Calculated properties

With HISS, we obtain for F_O in amorphous In-Ga-Zn-O (In:Ga:Zn = 4:1:1) (O site initially coordinated by four In (2.12, 2.15, 2.17, 2.20 Å), Fermi level at the CBM, chemical potentials from ½F$_2$ and ½O$_2$) (remark: a learned potential made the glass; not checked against measurements; one site in one model; includes a lasting rearrangement of the glass) an E$_f$ (q = -1) of 0.94 eV. With LAK on r2SCAN geometries, we obtain for the metal with the most spin at interstitial H (charge 0; with a neutral H atom or a hole on O) in amorphous Ga-Zn oxide (Ga:Zn = 2:1) (remark: a learned potential made the glass; the isotropic part lacks core polarization; such forms are almost never the stable ones; some sites aren't minima in HSE06) an isotropic ⁶⁷Zn hyperfine coupling (mean over 4 sites where that is Zn) of -60.0 MHz, an isotropic ⁶⁷Zn hyperfine coupling (lowest of 4 sites where that is Zn) of -87.0 MHz, an isotropic ⁶⁷Zn hyperfine coupling (highest of 4 sites where that is Zn) of -46.0 MHz and a scatter (1σ) of the isotropic ⁶⁷Zn hyperfine coupling (over 4 sites where that is Zn) of 19 MHz. With r2SCAN with half a core hole, we obtain for an O atom (neighbours In at 2.07 Å (which has 5 O), In at 2.08 Å (6 O), In at 2.09 Å (5 O)) in a-In$_2$O$_3$ (non-defective cell, melt-quench realization 2, spectrum broadened by 1 eV, photon energies calibrated using the experimental ZnO peak) (remark: not checked against measurements; a learned potential made the glass) an O K-edge σ$_{abs}$ at peak 1 of 2 of 0.97 Mb and an oxygen K-edge photoabsorption cross section at peak 2 of 2 of 1.10 Mb. With PBE0-D3(BJ)//ωB97X-D3(BJ), we obtain for the gas-phase dissociation Al(O)Me → AlMe + O (remark: not checked against measurements) a dissociation energy at 0 K of 5.05 eV. With PBE0-D3(BJ), we obtain for the gas-phase reaction GaI2 → GaI + I (remark: not checked against measurements) a BDE_298 of 112.2 kJ mol⁻¹ and a reaction entropy at a temperature of 298 K and a pressure of 1 bar of 102 J/(mol K). Calculations on S on O's site in α-Al2O3 (R-3c) (net spin 0 μB at charge +2 and 1 μB at charge +1) with HISS (remark: one charge is never the lowest (negative U)) yield a configuration-coordinate difference ΔQ between the q = +2 and q = +1 equilibrium geometries of 4.03 amu^½ Å and a largest shift in atomic position between the relaxed +2 and +1 charge states of 0.64 Å. Calculations on antisite disorder in Al3Sc (Pm-3m) (long-range order parameter 0.49, where 1 is ordered and 0 random) with PBEsol yield a ρ$_{calc}$ of 2.97 g cm⁻³ and a ΔV/V$_0$ vs. the defect-free crystal with equal site count (uncertainty ≥ 0.5 percentage points) of 4.0 %. Calculations on the point defect Si$_\text{Mo}$ in hexagonal MoTe$_2$ with DD-RSH-CAM (remark: a charge may not be stable) yield a lower limit of the stable charge states of -2 e.